- InGaZnO4 (R3m) with Pb on 11.1% of the In sites (1.4×10²¹ cm⁻³), crystal with Ga and Zn in separate layers, periodic array of neutral dopants, at the undoped r2SCAN lattice, site symmetry m: r²SCAN (remark: not checked against measurements; the cell's shape limits the site symmetry) mean nearest-neighbor distance of Pb 2.312 Å, shortest nearest-neighbor distance of Pb 2.301 Å, longest nearest-neighbor distance of Pb 2.325 Å, displacement of Pb from the lattice site 0.09 Å, mean nearest-neighbor distance of the replaced atom in the undoped host 2.188 Å